PET-OMAD-S+D3(BJ) (machine-learned potential) run on AlS3Si (No. 162) finished: elastic constant C44 = 5.32 GPa, highest zone-centre vibration of the computed cell = 612.5 cm⁻¹, Poisson's ratio (Hill average) = 0.245
r2SCAN run on C2Fe7In (No. 225) finished: elastic constant C44 = 60.17 GPa, largest spin moment on one atom = 3.246 μB, Poisson's ratio (Hill average) = 0.309, longitudinal speed of sound in a polycrystal = 5.926 km/s, transverse speed of sound in a polycrystal = 3.117 km/s, elastic Debye temperature = 458.6 K